r2SCAN gives Nb3TaN4 (P-6m2) a B_0 of 340 GPa.